r²SCAN gives the (0001) surface of Bi6O8S [R-3] an ionization energy of 5.5 eV.
G0W0@r2SCAN gives SnGe2O6 [C2/c] (start: r²SCAN) a least direct gap by G0W0 from r2SCAN of 5.31 eV and an excess of the least direct gap over the band gap by G0W0 from r2SCAN of 0.14 eV.
r2SCANh gives Ag4CrIr3(SO4)8 [P-1] an energy of formation of -1.2 eV/atom.
r²SCAN gives the Rb2Zn5As4 (111) surface [Cmcm] a surface energy of 0.4 J/m2.
optB86b-vdW gives TiS3 [P21/m] an exfoliation energy of 25.6 meV/Å².
the study of a defect (r2SCAN, against HSE06's band edges, with one trapped carrier's self-interaction removed) gives antimony on the sulfur site in CaZnOS [P63mc] a defect's formation energy in mid-gap, under the growth that favours it of 1.79 eV.
r²SCAN gives SrIr4Ge5As [I222] (NSP calculation) a volume of 18 Å³/atom.
r2SCAN+rVV10 predicts that Tb5SnTe4 [I4/m] has an energy of formation of -1.5 eV/atom.
r2SCAN+rVV10 gives BiP5 [Cmc21] an energy of formation of 0.1 eV/atom.
HSE06 gives BiSc6Se4 [Cmcm] a computed band gap of 0.0 eV.
HSEsol gives Cu2HgGeTe2Se2 [C2] a computed band gap of 0.5 eV.
r²SCAN gives Ir3Zn5 [Cmmm] a density of 13.73 g/cm³, a cohesive energy of 3.82 eV/atom and a states at Fermi level of 0.35 per eV per atom.
r2SCAN+rVV10 gives InGa7Sb8 [F-43m] an energy of formation of -0.2 eV/atom.
r²SCAN predicts that AgCuZnSiTeS3 [P1] has a net moment of 0.0 μB/atom.
r²SCAN predicts that hafnon (HfSiO4) has an electron self-trapping energy of 0.55 eV and a depth of the self-trapped electron's level of 1.33 eV.
r²SCAN gives LaRuSn2 [Cmcm] a density of 8.40 g/cm³, an energy above competing phases of 18 meV/atom, a cohesive energy of 4.77 eV/atom and a states at Fermi level of 0.51 per eV per atom.